{"compound": "aqueous [Hf(HPO4)2(OH)(H2O)2]⁻", "system": "pentagonal bipyramidal, singlet, ligand bound by 4 phosphoryl O, protonated at phosphoryl O ×2; ligand, in any protonation state: phosphate", "method": "B3LYP-D4/C-PCM with no outer waters", "shortest Hf–O(phosphoryl) bond length [Å]": 2.170, "maximum Hf–O_phosphoryl distance [Å]": 2.192, "Hf–OOH distance [Å]": 1.986, "distance from Hf to the nearest coordinated water oxygen [Å]": 2.261, "maximum Hf–O(water) bond length [Å]": 2.315}